We ran DFT (PBEsol) on GaLiS2 (I-42d) (cell parameters taken from LiAlS2) (remark: without LO-TO splitting) and found that its highest phonon wavenumber at q = 0 (without LO–TO splitting) is 384 1/cm.
When ZrN (P-62m) (biaxially strained by -1.2% in the (0001) plane) is calculated with DFT (PBEsol), the lowest zone-centre optic mode frequency (negative when imaginary) is 150.9 1/cm.
When cubic CaSiO3 perovskite (-1% axial strain in the [001] direction) is calculated with r2SCAN meta-GGA, the strain energy is 0.846 meV atom⁻¹ and the σ (uniaxial, tension positive) is -3.010 GPa.
When BiRb2SbO4 (C2) (+1.5% axial strain in the [100] direction) is calculated with r2SCAN meta-GGA, the mean atomic volume is 21.2 Å^3/atom.
We ran GAM on Al4PAs2Sb (P-42m) (remark: doubtful) and found that its ε_∞ (isotropic average) is 9.705 and its isotropically averaged refractive index n(λ → ∞) is 3.115.
When TiGeO4 (C2221) is calculated with HSE06 hybrid DFT, the computed smallest direct gap is 6.191 eV.
When AuNi2ZnN (P4/mmm) is calculated with PET-OMat-S (machine-learned potential), the shear modulus (VRH average) is 50.77 GPa, the VRH Young's modulus is 138.1 GPa, the single-crystal elastic constant C11 is 269.8 GPa, the single-crystal elastic constant C12 is 146.8 GPa, the single-crystal elastic constant C13 is 112.1 GPa and the single-crystal elastic constant C33 is 218.0 GPa.
When Tl3Y2AcTe6 (C2/m) is calculated with DFT (PBEsol), the E_f is -1.04 eV atom⁻¹.
When InYKCsCl6 (R3) is calculated with PBE0, the computed band gap is 5.08 eV.
When Cr3Co4Ge2 (P-3m1) is calculated with DFT (PBEsol), the single-crystal elastic constant C13 is 134.5 GPa, the single-crystal elastic constant C33 is 420.0 GPa, the single-crystal elastic constant C44 is 73.02 GPa, the largest atomic spin magnetic moment is 2.088 μB, the isotropic Poisson ratio (VRH) is 0.353 and the polycrystalline longitudinal sound velocity is 6.152 km/s.
When NaK3H2O2Cl2 (Pm) is calculated with r2SCAN+D3(BJ) (remark: doubtful: it includes the strain energy of another functional's geometry), the E_f is -1.78 eV atom⁻¹.
We ran HSE06 hybrid DFT on Ga2Ca3As4 (C2/c) and found that its lattice constant a is 13.01 Å, its unit-cell parameter b is 10.18 Å, its c-axis length is 6.647 Å, its density ρ is 4.224 g/cm³, its mean nearest-neighbour distance is 2.619 Å and its angle between the a and c axes of the conventional cell is 91.44 deg.
We ran DFT-LDA on Pd2LaMgGe (I-4m2) and found that its electronic density of states near the Fermi level (within about 0.2 eV) is 0.651 states/eV per atom.
When ordered HgS0.8Se0.2 (R3m) is calculated with DFT (PBEsol) (remark: without LO-TO splitting), the highest phonon wavenumber at q = 0 (without LO–TO splitting) is 279 1/cm.
When Re3N (P-6m2) is calculated with HSE06 hybrid DFT, the computed band gap is 0.00 eV.
We ran r2SCAN meta-GGA on Al2In2SbAs3 (P-4m2) (+0.75% axial strain in the [001] direction) (remark: without LO-TO splitting) and found that its highest phonon wavenumber at q = 0 (without LO–TO splitting) is 355 1/cm.
We ran optPBE-vdW on CdBeSeTe (Pmm2) (biaxially strained by +0.5% in the (100) plane) (remark: without LO-TO splitting) and found that its highest phonon wavenumber at q = 0 (without LO–TO splitting) is 441 1/cm.
We ran HSE06 hybrid DFT on Tl2TeCl2Br4 (I4/m) (remark: without LO-TO splitting) and found that its highest phonon wavenumber at q = 0 (without LO–TO splitting) is 265 1/cm.
When AuNb (Pmma) (cell parameters taken from NbPt) is calculated with SevenNet-0 (machine-learned potential) (remark: without LO-TO splitting), the highest phonon wavenumber at q = 0 (without LO–TO splitting) is 214 1/cm.
We ran HISS on BeCdSn2SbAs3 (Cm) (-2.4% biaxial strain in the (001) plane) and found that its mean atomic volume is 25.3 Å^3/atom.
We ran PET-OMAD-S (machine-learned potential) on GaIn2Y2N5 (R-3m) and found that its mean atomic volume is 12.6 Å^3/atom.
When ScRhPt2 (P4/mmm) is calculated with DFT (PBEsol), the single-crystal elastic constant C13 is 166.7 GPa, the single-crystal elastic constant C33 is 336.1 GPa, the single-crystal elastic constant C44 is 144.5 GPa, the isotropic Poisson ratio (VRH) is 0.279, the polycrystalline longitudinal sound velocity is 5.058 km/s and the polycrystalline transverse sound velocity is 2.803 km/s.
When Ge4SnSSe4 (R3m) (+1.5% axial strain in the [1-100] direction) is calculated with HSE06 hybrid DFT, the computed band gap is 0.54 eV.
We ran r2SCAN meta-GGA on ordered Ba0.5Ca0.5S (R-3m) and found that its computed smallest direct gap is 2.937 eV.